First-principles data

[AMSET without the carriers' screening of phonons (r2SCAN's bands fitted to HSE06's, with spin-orbit coupling)] Cu4GeO4 in P4_2/n: hole mobility at 600 K (AMSET) = 3 cm² V⁻¹ s⁻¹, peak thermoelectric power factor (PF) for holes calculated with AMSET at 600 K = 6.3 μW/(cm K²), p-type Seebeck coefficient S (10¹⁹ cm⁻³, 600 K, AMSET) = 524 μV K⁻¹, maximum p-type thermoelectric figure of merit at 600 K (assumed κ_L) = 0.31, AMSET-calculated p-type mobility at 600 K along the axis with the second-highest mobility = 3 cm² V⁻¹ s⁻¹, polar optical phonon scattering rate of holes in the pure crystal at 600 K = 217.1 per ps